First-principles data

## In2S3 in R-3m
GW (G0W0 from PBE) results
calculated band gap: 1.1 eV
experiment: In2S3 (β, I41/amd): band gap = 2.0 eV

## Sn3S2Se4 in C2/m, C2/m order with 44% unlike pairs
DFT-LDA results
calculated band gap: 0.4 eV

## zinc-blende GaAs in F-43m, +3% shear strain between [110] and [001]
HSE06@PBE results
calculated band gap: 1.1 eV
experiment: unstrained GaAs (cubic, F-43m): band gap = 1.42 eV (direct)

## Pb2HfTiO6 in P4mm
rSCAN results
calculated band gap: 2.8 eV

## Sn2SSe in R-3m
HSE06@PBE results
remark: doubtful: the step to a band edge, which was taken from another method's bands, may not hold here
calculated band gap: 0.3 eV

## NbPt2Se6 in P-3m1
GFN1-xTB (tight binding) results
calculated band gap: 0.0 eV

## V2TaMoP4 in P-6m2, -1% biaxial strain in the (0001) plane
GGA-PBE results
calculated band gap: 0.0 eV

## ordered MgSe0.25Te0.75 in P3m1
HSE06@PBE results
calculated band gap: 2.9 eV